{"compound": "Eu₂CN₂Cl₂", "space_group": "C2/m, no. 12", "method": "DD-r²SCANH", "maximum site-projected spin moment [μB]": 6.635}
{"compound": "LuOs₂Ge₂", "space_group": "I4/mmm, no. 139", "method": "MACE-MPA-0 (machine-learned potential)", "formation energy from the elements [eV per atom]": -0.35}
{"compound": "Mg₄LaAl₃", "space_group": "P4/mmm, no. 123", "method": "r2SCAN meta-GGA", "elastic stiffness constant C33 [GPa]": 89.09, "elastic stiffness constant C44 [GPa]": 35.68, "Hill-averaged Poisson ratio": 0.235, "polycrystalline longitudinal elastic wave velocity v_l [km/s]": 5.814, "v_t (polycrystal) [km/s]": 3.422, "θ_D^el [K]": 390.9}
{"compound": "Sc2Sb4O8BrCl", "space_group": "I4/mmm", "method": "DFT (PBEsol)", "formation energy from the elements [eV per atom]": -2.07}